Calculated properties

monoclinic Tl4ZrTe4 (C2/m), (110) surface, film thickness 12.1 Å by r2SCAN+rVV10 (remark: doubtful: it includes the strain energy of another functional's geometry) → γ_surf 0.43 J m⁻²
orthorhombic Cs2TlSb (Imm2), (100) surface, film thickness 6.9 Å by PET-MAD-S 1.6 (machine-learned potential) → γ_surf 0.32 J m⁻²
monoclinic Cd2SnO4 (C2/m), (110) surface, film thickness 12.5 Å by DFT-r2SCAN (remark: doubtful: the cells may differ in a second way, such as a distortion that only some of them made, so their differences needn't come from the stated change) → γ_surf 0.63 J m⁻²
trigonal V2W (P-3m1), (10-10) surface, film thickness 14.7 Å by r2SCAN+D3(BJ) → γ_surf 3.73 J m⁻²
Ti2Co3Ge (P63/mmc), (10-10) surface, 4.2 Å film by HISS (remark: doubtful: it includes the strain energy of another functional's geometry) → γ_surf 2.76 J m⁻²
orthorhombic Ag3PSe4 (Pmn21), (100) surface, film thickness 7.8 Å by DFT-PBEsol → γ_surf 0.27 J m⁻²
rhombohedral AuBi2Sb (R-3m), (10-10) surface, film thickness 3.7 Å by HISS (remark: doubtful: it includes the strain energy of another functional's geometry) → γ_surf 0.33 J m⁻²
monoclinic Sr2AuCu (P21/m), (010) surface, film thickness 6.7 Å by HSEsol+SOC (remark: doubtful: it includes the strain energy of another functional's geometry) → γ_surf 0.66 J m⁻²
In2GaN3 (P-3m1), (10-10) surface, 11.0 Å film by DFT-r2SCAN → γ_surf 2.09 J m⁻²
tetragonal ordered CdSe0.5Te0.5 (I-42d), (110) surface, film thickness 8.9 Å by DFT-HSE06 → γ_surf 0.26 J m⁻²
monoclinic RbAgInCl6 (C2), (100) surface, film thickness 3.5 Å by DFT (LDA) (remark: doubtful: it includes the strain energy of another functional's geometry) → γ_surf 0.25 J m⁻²
tetragonal Ba2Mn3As2O2 (I4/mmm), (100) surface, film thickness 5.9 Å by DFT-r2SCAN (remark: not the ground state) → γ_surf 1.06 J m⁻²
Cu5Si (P-62m), (10-10) surface, 7.6 Å film by DFT-r2SCAN → γ_surf 1.60 J m⁻²
cubic ScAuZnIn (F-43m), (110) surface, film thickness 4.7 Å by DFT-r2SCAN → γ_surf 0.95 J m⁻²
cubic Rh3Ga (Pm-3m), (111) surface, film thickness 8.8 Å by DFT (LDA) → γ_surf 1.89 J m⁻²
hexagonal SrMgGa4 (P6/mmm), (10-10) surface, film thickness 11.8 Å by DFT-PBEsol → γ_surf 0.89 J m⁻²